Simulation summary

DD-PBE0 on HSE06 geometries predicts that a missing In atom (VIn) in bixbyite In₂O₃ (charge +1, spin 1, on the In site with 6 O at a mean 2.19 Å, about C1 symmetry, nucleus: In with 6 O at 2.13 to 2.20 Å, 2.17 Å from the atom with the most spin) (remark: a lower, rearranged state exists; the state is in doubt; the isotropic part lacks core polarization) has an isotropic part of the ¹¹⁵In hyperfine interaction of -59.5 MHz and an anisotropic ¹¹⁵In hyperfine interaction constant b (A∥ = a + 2b) of 0.47 MHz.
HSE06 predicts that a Li-for-Zn substitution (LiZn) in InGaZnO₄ (P2/m) (Ga and Zn ordered in rows, charge 0, spin 1/2, about C1 symmetry, nucleus: In with 6 O at 2.14 to 2.26 Å, 3.11 Å from the atom with the most spin) (remark: the isotropic part lacks core polarization) has an isotropic part of the ¹¹⁵In hyperfine interaction of -15.5 MHz and an anisotropic ¹¹⁵In hyperfine interaction constant b (A∥ = a + 2b) of -0.53 MHz.